DFT results

Compound, Space group, System, Functional, Remark, Result
dissociation step H₂* → 2H* on the silicon-terminated (011) surface of IrSi (indexed with b < a < c), -, -, r2SCAN+rVV10//rev-vdW-DF2, not checked against measurements, reaction energy with each species adsorbed separately -0.99 eV
hydroxylated (-111) surface of monoclinic HfO₂ with 2.3 terminal and 2.3 bridging OH groups per nm², -, "Ta atom (bonded to 5 N, and to O of the surface) of intact adsorbed Ta(NMe2)5, coverage 0.76 per nm²", r2SCAN ΔSCF on r2SCAN+rVV10 geometries, "not checked against measurements; at best metastable, as a reacted form is lower; less sure for a transition metal in a compound", core-level Ta 4f7/2 binding-energy shift (relative to Ta bonded to 5 N in gaseous Ta(NMe2)5) -0.20 eV; initial-state part of the Ta 4f7/2 shift (relative to Ta bonded to 5 N in gaseous Ta(NMe2)5) 0.75 eV; final-state (screening) part of the Ta 4f7/2 shift (relative to Ta bonded to 5 N in gaseous Ta(NMe2)5) -0.95 eV
H-terminated Si(110) (apart from the reaction site), -, "band of the Ge-H stretch of GeH bonded to two Ge (one mode per cell) at the reacting site after the step GeH3* → GeH* + H2(g) (at two bonded surface atoms (Ge-GeH3 and Ge-H)), 1.3 nm² cell", DFT-PBEsol, "not checked against measurements; the product may have lower forms; rough, from few k-points", "I_IR per cell (in-plane, x + y) 330 km/mol"
pre-reaction complex for the gas-phase reaction MoOF₄ + SiH(OSiH₃)₃ → MoO(Si(OSiH₃)₃)F₃ + HF, -, singlet; second reactant: a molecular model of a hydride; surface modeled: silica, r2SCAN-D4//ωB97X-D3(BJ), not checked against measurements, 298 K enthalpy referenced to the isolated reactants -53.8 kJ mol⁻¹
short-circuited SrVO₃(001)/wurtzite AlN(0001)/SrVO₃(001) capacitor with SrO-terminated electrodes, -, "8 cation planes thick, cubic perovskite SrVO3 strained to fit the film, single domain", LDA on r2SCAN+rVV10 geometries, "not checked against measurements; an electrode reconstructed; an interface reacted; sensitive to spin; a band edge is near the Fermi level in r2SCAN+rVV10, so carriers may spill into the film", out-of-plane internal field E_int in the film (positive if parallel to the polarization) -23.7 MV/cm
Mg₂Ga₅, I4/mmm, r2SCAN structure, DFT-r2SCAN, -, "specific Sharvin conductance, (001) plane 0.288 ×10¹⁵ S/m²; specific Sharvin conductance, (100) plane 0.428 ×10¹⁵ S/m²; specific Sharvin conductance, (110) plane 0.418 ×10¹⁵ S/m²; specific Sharvin conductance, (101) plane 0.354 ×10¹⁵ S/m²; specific Sharvin conductance, (111) plane 0.376 ×10¹⁵ S/m²"
an isolated pair of neutral He and Tl atoms, -, "lowest electronic state found, the interaction energy over the bare nuclei's repulsion", scalar-relativistic r2SCAN, "not checked against measurements; lacks spin-orbit coupling, which matters here", interatomic screening function at 1.2 Å separation 0.00631; interatomic screening function at 1.3 Å separation 0.00466; interatomic screening function at 1.4 Å separation 0.00346; interatomic screening function at 1.5 Å separation 0.00258; interatomic screening function at 1.6 Å separation 0.00193; interatomic screening function at 1.8 Å separation 0.00107
bare Ru(0001) versus amorphous SiO2 with 4.1 OH per nm², -, "initial uptake of RuO4 after the inhibitor butylamine (100 Pa; a layer with a one-molecule gap in each cell wherever it stays), precursor at 10 Pa", transition-state theory on optB88-vdW//r2SCAN+rVV10 (no better than guessing on published processes), "r2SCAN+rVV10 missed its lab check on sticking probabilities; first steps on ideal surfaces, not a film's selectivity; one patch of a glass that a learned potential made; the limits are for a further step that takes 1 s or no time; the slab has a lower form; this approach missed its lab check on selectivity; uptake on Ru(0001) may be too high", "lower bound on the uptake rate on Ru(0001) relative to that on SiO₂ at 150 °C, as log10 10.1; lower bound on the uptake rate on Ru(0001) relative to that on SiO₂ at 250 °C, as log10 9.0; lower bound on the uptake rate on Ru(0001) relative to that on SiO₂ at 350 °C, as log10 8.2; upper limit of log10 of the uptake rate on Ru(0001) over that on SiO₂ at 150 °C 22.2; upper limit of log10 of the uptake rate on Ru(0001) over that on SiO₂ at 250 °C 21.1; upper limit of log10 of the uptake rate on Ru(0001) over that on SiO₂ at 350 °C 20.3"
Si–O bond cleavage in Si(OH)₂F-OSi(OH)₃ (a cluster model of SiO₂) by HCl in aqueous solution, -, "3 further explicit waters, etchant at 1 mol/L, its parts already together, associative path", r2SCAN-D4/SMD//B3LYP-D4, this method missed its lab check, Gibbs free energy of association of the separated reactants into the reactant complex at 25 °C -5.5 kJ mol⁻¹; Gibbs free energy change for forming the intermediate adduct from the separated reactants at 25 °C 74.6 kJ mol⁻¹; Gibbs free energy of TS2 (Si–O bond cleavage) relative to the separated reactants at 25 °C 85.9 kJ mol⁻¹; Gibbs energy ΔG of the post-reactive complex relative to the reactants at infinite separation (25 °C) 59.1 kJ mol⁻¹
CH₃C(CH₂)CH₃ on Al-terminated Al₃Ti(110), -, -, rev-vdW-DF2, -, zero-point energy change on adsorption (ΔZPE) 0.01 eV; net QTAIM charge on the adsorbate -0.07 e; work function shift on adsorption at 1 adsorbate per 1.4 nm² -0.46 eV; upper end of the adsorbate's harmonic vibrational spectrum 3119 1/cm
clean Ru(0001) surface, -, "reaction Ru(EtCp)2 → C14H17Ru* + H* (by C-H scission; Ru(EtCp)2 = bis(ethylcyclopentadienyl)ruthenium) at a full inhibitor layer of 3-hexyne (bound by hexyne → C6H9* + ½ H2; 3.2 per nm²), 1.57 nm² cell, gas at 10 Pa", transition-state theory on r2SCAN+rVV10, not checked against measurements; an unconfirmed saddle; with estimated vibrations, "E_a(from adsorbed state, 250 °C) in the Arrhenius rate law 1.61 eV; base-10 logarithm of the Arrhenius A factor for reaction from the adsorbed precursor state in s⁻¹ at 250 °C 12.8; log10(k/s⁻¹) from the adsorbed state at 250 °C -2.7; log10 of the back-reaction rate constant in s⁻¹ at 250 °C 8.7; log10 of the reaction probability per impingement at T = 250 °C -14.5"
"aqueous Si–O hydrolysis (cluster: Si(OH)₃-OSiH₃, model for: SiO₂, reagent: H2O, assisting species: HF)", -, "3 further explicit waters, etchant at 1 mol/L, associative path", B3LYP-D4/C-PCM, this method missed its lab check, free energy rise between the two structures that determine the ωB97M-V barrier (25 °C) 92.2 kJ mol⁻¹
amorphous InGaZnO₄ quenched at 270 K/ps, -, "O atom (bonded to 3 Ga; 3.40 Å from the defect) at interstitial H (charge -1; as H on metal; nearest metals Ga at 1.6 Å, Zn at 2.5 Å, Zn at 2.8 Å, Ga at 3.1 Å and Ga at 3.2 Å)", LAK on r2SCAN geometries, such values missed their lab check; a learned potential made the glass; usually not the lowest form at this charge, C_Q(¹⁷O) 6.05 MHz
hafnon (HfSiO₄), -, "complex of a silicon vacancy defect and phosphorus substituting for silicon, in its lowest form at each charge", DD-r2SCAN, the supercell may bias an open shell's anisotropy; not checked against measurements, "P_min (q = 0), lowest principal value of the elastic dipole tensor P_ij (P > 0 for expansion) -10.1 eV; intermediate principal elastic dipole component, charge 0 (sign convention: positive = expansive) 4.0 eV; largest eigenvalue of the defect force-dipole tensor at charge 0 (positive when the defect expands the lattice) 8.9 eV"
"reaction Ge(GeH₃)(OH)₂-GeH₃ + H2O (Ge-Ge cleavage, aqueous, Ge cluster model)", -, "3 further explicit waters, in pure water, associative path", LC-ωPBE-D3(BJ)/SMD//B3LYP-D4, this method missed its lab check; ωB97M-V's barriers for Ge and SiGe are far above those from measured etch rates, "ΔG‡ at 25 °C (maximum rise in G from the reactants or any prior minimum) 149.9 kJ mol⁻¹; log10 k (Eyring, per bond, k in s⁻¹, 25 °C, pure water) -13.5"
amorphous In-Ga-Zn-O (In:Ga:Zn = 2:1:3), -, "Ga atom (bonded to 5 O; 3.98 Å from the defect) at an O vacancy (charge 0; the missing O was bonded to 2 In and 2 Zn; nearest metals Zn at 1.6 Å, In at 1.7 Å, In at 2.4 Å, Zn at 2.4 Å and Zn at 3.7 Å)", HSE06 on r2SCAN geometries, such values missed their lab check; a learned potential made the glass, ⁷¹Ga NMR quadrupolar coupling parameter C_Q -16.1 MHz
clean W(110) surface, -, "butyltrihydroxysilane adsorbed, 1.13 nm² cell", optB88-vdW//r2SCAN+rVV10, not checked against measurements; the adsorbed molecule has a nearly broken bond, "adsorption energy for molecular (undissociated) adsorption, negative if favourable -1.80 eV"
slab of Ta-terminated rocksalt TaN(111) (7 atomic layers) sandwiched between two C11b WSi₂(110) electrodes, -, "listed from the bottom up, matched at 3:7:3 surface cells, strained by up to 3.4%, each crystal's close-packed rows turned from the last one's by 19° then 19°", LAK + Landauer transport, "the same calculation in r2SCAN missed its lab check on sharp joins of pure metals; an idealized interface; sensitive to the cell, as the crystal has few channels; a lower structure may exist", "resistance–area product (RA) 16.0 fΩ m²; ⟨R⟩, average electron reflection probability 67.5 %; ballistic Landauer conductance per unit area 0.04218 ×10¹⁵ S/m²"
[MoO₂(C₆H₄O₂)(OH)(H₂O)]⁻ in aqueous solution, -, "distorted octahedral, singlet, ligand bound by 2 phenolic O; ligand, in any protonation state: catecholate", ωB97M-V/SMD//B3LYP-D4 with no outer waters, -, HOMO energy level (E_HOMO) -7.719 eV; energy of the lowest unoccupied molecular orbital (which may be diffuse) 0.266 eV; continuum-model energy of solvation -265.7 kJ mol⁻¹; molecular dipole moment referenced to the center of mass 8.28 D
gas-phase dissociative electron attachment e⁻ + Ta(NtBu)(NEt2) → Ta(NEt2) + NtBu⁻, -, -, B2GP-PLYP-D3(BJ)//ωB97X-D3(BJ), not checked against measurements; spin-contaminated, thermodynamic threshold (T = 0 K) 6.09 eV
YAG (Y3Al5O12), Ia-3d, "Ru on Al's site, on the 16a site with 6 O neighbours at a mean 1.92 Å", r2SCAN with HSE06 band edges, -, "zero-phonon line energy E_ZPL for capture of a hole by the defect with charge 0 3.19 eV; relaxation energy for hole capture in charge state 0 0.97 eV; avg. phonon energy (h⁺ capture at q = 0) 78 meV; HR factor S, lower limit (h⁺ capture, charge state 0) 12.5; classical hole capture barrier (q = 0) 1.27 eV; full width at half maximum of the emission band at 300 K for hole capture at charge 0 0.68 eV"
gas-phase reaction Al(CH3CH(CH3)O)(CH3)2 + Si(NH2)(OSiH3)3 → Al(CH3)2(NH2) + Si(OSiH3)3(OCH(CH3)2), -, second reactant: a molecular model of an amino group on oxide; surface modeled: silicon oxynitride, PBE0-D3(BJ)//ωB97X-D3(BJ), not checked against measurements, singlet TS enthalpy at 298 K with respect to the isolated reactants (step 1 of 2) -97.5 kJ mol⁻¹
unsupported 5-cation-layer Hf₀.₅Zr₀.₅O₂ (101) slab cleaved from the tetragonal P42/nmc phase, -, "indexed on a 3.6 × 3.6 × 5.2 Å cell, Hf and Zr in alternate planes, with 1 NH3 taken up on each face per 45 Å² cell", r2SCAN+rVV10, not checked against measurements; it may have no barrier to the lower form; sensitive to the arrangement of H; only metastable, average M–O_4c bond length at the higher-vacuum-level surface 2.23 Å; mean atoms-in-molecules (AIM) charge per O atom bonded to 4 cations at the face whose vacuum level lies higher -1.34 e
180° domain wall on (110) in ferroelectric orthorhombic Pca2_1 Hf₀.₅Zr₀.₅O₂ with Al substituted for Hf at the wall, -, "with the tetragonal pattern reversed and the polar layers in register, cations ordered in planes that alternate along c, charge -1, defect at (0, 0, 0) of the non-polar parent's cell, one defect per 74 Å² of wall", r2SCAN+rVV10, "not checked against measurements; uncorrected for its images' field, which can attract the wall", "E_b to the domain wall (positive if attractive) 0.085 eV; defect energy offset between the two domains, magnitude 0.000 eV"
the aqueous equilibrium [Zr(OH)4(H2O)2] + C3H7NO2 ⇌ [Zr(C3H6NO2)(OH)3(H2O)] + 2 H2O, -, "ligand, in any protonation state: L-alaninate", PBE0-D3(BJ)/SMD//B3LYP-D4 with 12 explicit outer waters, "not checked against measurements, and ωB97M-V/SMD's mean absolute error on binding constants is 1.8 log units", common logarithm of the reaction equilibrium constant at 25 °C 3.1
amorphous In-Ga-Zn-O (In:Ga:Zn = 3:1:1), -, "In atom (bonded to 5 O; 2.54 Å from the defect) at interstitial H (charge -1; as a hydroxyl; nearest metals In at 2.4 Å, In at 2.5 Å, In at 2.9 Å, Ga at 2.9 Å and Ga at 3.3 Å)", DFT-r2SCAN, "not checked against measurements; a learned potential made the glass; metals trap two of the electrons, and in HSE06 such forms are almost never as stable as charge +1; without the cell's charged background, about 0.2 eV higher per unit of positive charge; with the core hole its sign may differ", "ΔE_B(In 1s, initial state) with respect to the pristine-film In average 0.16 eV; change in the atom's initial-state In 1s binding energy on introducing the defect -0.30 eV"
bilayer of H-WSTe (S-W-Te from the bottom) on WSe2 in AbA AbA stacking, -, "sites lettered from the bottom, anions in capitals, strained to a common lattice", HSE06-D3(BJ) on r2SCAN+rVV10 geometries, not checked against measurements, electrostatic potential offset between vacuum plateaus (top minus bottom) 1484.9 mV
bare (101)-oriented anatase TiO₂ substrate, -, "ordered monolayer of the thiol C18H38S (R-SH → RS* + H*, R = octadecyl, H* on a surface anion)", rev-vdW-DF2, "this kind of calculation missed its lab check; at one density or more, not every molecule is bonded to the surface; at one density or more, protons moved, so the layer isn't quite the equation's product", "energetically most favorable coverage on a per-molecule basis (out of 2.58, 3.45 and 5.17) 2.58 molecules/nm²"
the reaction Cu(acac)2* → Cu(acac)* + acac* on Al-terminated θ-CuAl2(001) precovered with 5.5 CH3 per nm², -, "1.83 nm² cell, acac: acetylacetonate", optB88-vdW//rev-vdW-DF2, "the same calculation in rev-vdW-DF2 missed its lab check on clean surfaces' barriers; the saddle has no imaginary mode on a rigid slab; the surface itself rearranges; the layer rearranges into a higher form than its reference, and a lower one may exist; the clean surface's value is doubtful; it binds differently on the clean surface", "E_TS(covered) − E_TS(clean), both relative to the gas phase 1.31 eV"
antiparallel bilayer of HfS2 on GaS midway between AbbA BaC and AbbA CbA stacking, -, "sites lettered from the bottom, anions in capitals, strained to a common lattice", r2SCAN+rVV10, not checked against measurements, stacking energy relative to AbbA BaC 7.88 meV per unit cell; van der Waals gap (distance between facing atomic planes) 3.222 Å; electrostatic potential offset between vacuum plateaus (top minus bottom) -36.3 mV
decomposition of surface-bound CHCHCHO to surface-bound CHCHCO and hydrogen adatom on Cu(111), -, -, r2SCAN+rVV10//rev-vdW-DF2, the same calculation in rev-vdW-DF2 missed its lab check, activation energy (E_a) relative to the adsorbed reactant state 0.85 eV
surface reaction MoO₂I₂_ads → MoO₂I_ads + I_ads on Mo(110) with 10.7 × 10¹⁴ cm⁻² of preadsorbed O, -, 1.12 nm² cell, harmonic transition-state theory on r2SCAN+rVV10//rev-vdW-DF2, "the same calculation in rev-vdW-DF2 missed its lab check on clean surfaces' barriers; the layer has a lower arrangement that the search missed; the barrier may be far too high, as the path may not begin at the reactant's lowest pose; the layer rearranges into a higher form than its reference, and a lower one may exist; no saddle was found on the path", "log10 of the probability of reaction per impinging gas molecule at 300 °C, provided the layer does not block it 0.0"